Simulation summary

formula & symmetry & case & theory & remark & pair interaction energy (negative = attractive) [eV] \\
\hline
AsGe$_{8}$P$_{7}$Ru$_{2}$ & P1, triclinic & middle pair & DFT-r2SCAN & doubtful: the reference from which the result counts may be unsound & 0.028 \\
CdIr$_{7}$V$_{8}$ & I4mm, tetragonal & middle pair & r2SCAN+SOC & doubtful: it includes the strain energy of another functional's geometry & 0.529 \\
Br$_{16}$Ca$_{3}$Ge$_{3}$Na$_{6}$Se$_{2}$ & P1, triclinic & close pair & PBEsol+D3(BJ) & doubtful: it includes the strain energy of another functional's geometry & -0.859 \\
In$_{7}$Se$_{8}$V & Pm, monoclinic & middle pair & PET-OMat-S+D3(BJ) (machine-learned potential) & doubtful: it relaxed to a cell whose proportions differ from the given one's by over 8% & -0.299 \\
K5SrNa2Ag4As4 & P1 & close pair & DFT-r2SCAN & doubtful: the reference from which the result counts may be unsound & -0.138 \\
Ba$_{2}$O$_{6}$SSi$_{2}$Zn & P1, triclinic & middle pair & DFT-PBEsol & - & -0.072 \\
Cd$_{4}$GeP$_{7}$Sr$_{6}$ & P1, triclinic & middle pair & DFT-HSE06 & doubtful: it includes the strain energy of another functional's geometry & 0.671 \\
GaSn7Si6Ge10 & P1 & far pair & DFT-r2SCAN & doubtful: the cells may differ in a second way, such as a distortion that only some of them made, so their differences needn't come from the stated change & 0.176 \\
Cl$_{7}$K$_{4}$Rb$_{2}$SeTl$_{2}$ & P1, triclinic & far pair & MACE-MPA-0 (machine-learned potential) & - & -0.780 \\
In$_{15}$V & Fmm2, orthorhombic & middle pair & DFT-r2SCAN & doubtful: the cell, or its vacuum, may be too small for this result & -0.218 \\
Hf2ZrTiAsS7 & P1 & middle pair & SevenNet-l3i5+D3(BJ) (machine-learned potential) & doubtful & 0.035 \\
Al$_{7}$C$_{4}$GeO$_{4}$ & Cm, monoclinic & close pair & rMS-RPBEl & doubtful: it includes the strain energy of another functional's geometry & -0.822 \\
C$_{13}$Cd$_{11}$N$_{26}$Sr$_{2}$ & P$\bar{1}$, triclinic & far pair & DFT-PBEsol & - & -0.044 \\
Cd$_{3}$Hg$_{9}$Mg$_{3}$P$_{2}$Te$_{13}$ & P1, triclinic & far pair & DFT-HSE06 & doubtful: it includes the strain energy of another functional's geometry & -0.245 \\
BiMg$_{3}$O$_{15}$Ti$_{5}$ & P1, triclinic & close pair & PET-OMat-S (machine-learned potential) & - & -0.497 \\
Cd2Sn4Zn2O7N & P1 & close pair & HSE06+D3(BJ) & doubtful: it includes the strain energy of another functional's geometry & 0.119 \\
Rh$_{6}$S$_{5}$SbSn$_{6}$ & P1, triclinic & close pair & DFT-r2SCAN & - & -0.278 \\
AsGe$_{9}$S$_{9}$Se$_{8}$ & - & nanosheet, middle pair & SevenNet-l3i5 (machine-learned potential) & doubtful: the cells may differ in a second way, such as a distortion that only some of them made, so their differences needn't come from the stated change & -0.125 \\
Rb9BaCu2Sb4 & P1 & far pair & DFT (LDA) & doubtful: it includes the strain energy of another functional's geometry & -0.542 \\
Bi8Se5Cl & R3m & middle pair & DFT (LDA) & doubtful: it includes the strain energy of another functional's geometry & 0.412 \\
Ti4MoRh11 & P4/mmm & middle pair & DFT-HSE06 & doubtful: it includes the strain energy of another functional's geometry & 0.256 \\
Al$_{8}$Si$_{18}$SnSr$_{9}$ & C2/m, monoclinic & far pair & r2SCAN+SOC & doubtful: it includes the strain energy of another functional's geometry & 0.105 \\
Ca$_{4}$O$_{16}$PbY$_{7}$ & C2/m, monoclinic & far pair & DFT-r2SCAN & - & -0.730 \\
InN$_{7}$Sc$_{6}$SiY & P1, triclinic & close pair & DFT-HSE06 & doubtful: it includes the strain energy of another functional's geometry & -4.767 \\
Al$_{12}$As$_{22}$Ga$_{9}$Ge$_{2}$In$_{3}$ & P1, triclinic & close pair & DFT-HSE06 & doubtful: it includes the strain energy of another functional's geometry & -0.823 \\
BrO$_{9}$V$_{4}$ & P1, triclinic & far pair & PET-OMat-S (machine-learned potential) & - & 0.816 \\
BiCs$_{3}$Se$_{8}$Y$_{3}$Zn$_{3}$ & Cmcm, orthorhombic & far pair & r2SCAN+D3(BJ)-ATM & doubtful: the cell, or its vacuum, may be too small for this result & -0.401 \\
Ca$_{4}$O$_{13}$STa$_{4}$ & P1, triclinic & close pair & vdW-DF3-opt2 & doubtful: it includes the strain energy of another functional's geometry & -0.523 \\
Ca3Ti5SbO12 & Cm & close pair & PET-OMAD-S (machine-learned potential) & - & -0.903 \\
Au4MgIn7 & Amm2 & middle pair & PET-MAD-S 1.6 (machine-learned potential) & - & 0.045 \\
As$_{14}$In$_{2}$Te$_{19}$ & P1, triclinic & far pair & PET-MAD-S 1.6+D3(BJ) (machine-learned potential) & doubtful & -0.190 \\
Bi$_{12}$Cl$_{2}$S$_{19}$Sn$_{3}$ & Cm, monoclinic & close pair & DFT-HSE06 & doubtful: it includes the strain energy of another functional's geometry & 0.048 \\